DFT results

r2SCAN+rVV10 predicts that the reaction Al* + 3 F* + 3 iPrOH(g) → Al vacancy + Al(OiPr)3(g) + 3 HF(g) at a top Al atom (originally bonded to 5 F) on five-coordinate site of α-AlF3(01-12) (surface area of 1.92 nm² per cell) (remark: this method missed its lab check on which materials etch) has an overall reaction energy, normalised to the number of atoms removed of 7.18 eV. rev-vdW-DF2//r2SCAN+rVV10 gives the reaction Sn* + 4 F* + 3 SiH4(g) → Sn vacancy + SnH3F(g) + 3 SiH3F(g) at a top Sn atom (originally bonded to 6 F) on SnF4(001) (1.65 nm² cell) (remark: r2SCAN+rVV10 missed its lab check on which materials etch) an overall reaction energy, normalised to the number of atoms removed of 0.92 eV. HSE06-D3(BJ)//r2SCAN+rVV10 predicts that the reaction Ni* + 2 HCl(g) + 2 CO(g) → Ni vacancy holding 2 H + NiCl2(CO)2(g) at a top Ni atom (originally bonded to 5 O) on bare NiO(100) (1.38 nm² cell) (remark: not checked against measurements) has an overall reaction energy, normalised to the number of atoms removed of -0.72 eV. RPBE//r2SCAN+rVV10 gives the reaction Zr* + 4 F* + 3 CH3OH(g) → Zr vacancy + ZrF(OCH3)3(g) + 3 HF(g) at a top Zr atom (originally bonded to 6 F) on β-ZrF4 (-111) surface (surface area of 1.80 nm² per cell) (remark: r2SCAN+rVV10 missed its lab check on which materials etch) an overall reaction energy, normalised to the number of atoms removed of 2.02 eV. rev-vdW-DF2//r2SCAN+rVV10 predicts that the etch reaction MnCl2(s) + 2 HCOOH(g) → Mn(HCOO)2(g) + 2 HCl(g) of MnCl2 (bulk) (R-3m) (remark: only r2SCAN+rVV10 has a lab check's verdict) has an overall reaction energy, normalised to the number of atoms removed of 2.33 eV. ωB97M-V//r2SCAN+rVV10 predicts that the reaction Ba* + 2 F* + 2 HI(g) → Ba vacancy + BaI2(g) + 2 HF(g) at a top Ba atom (originally bonded to 7 F) on BaF2(111) (1.48 nm² cell) (remark: r2SCAN+rVV10 missed its lab check on which materials etch) has an overall reaction energy, normalised to the number of atoms removed of 5.41 eV. ωB97M-V//r2SCAN+rVV10 gives the reaction Sn* + 4 F* + 2 PMe3(g) → Sn vacancy + SnF4(PMe3)2(g) at a top Sn atom (originally bonded to 5 O and 1 F) on fluorinated rutile SnO2(110) surface with F coverage of 9.3 nm⁻² (surface area of 1.29 nm² per cell) (remark: not checked against measurements; sensitive to the slab's thickness) an overall reaction energy, normalised to the number of atoms removed of 3.52 eV. RPBE//r2SCAN+rVV10 gives the etch reaction NiF2(s) + 2 Hhfac(g) → Ni(hfac)2(g) + 2 HF(g) of NiF2 (bulk) (P42/mnm) (remark: only r2SCAN+rVV10 has a lab check's verdict; a structure isn't fully relaxed; another spin state is close in energy) an overall reaction energy, normalised to the number of atoms removed of -0.03 eV.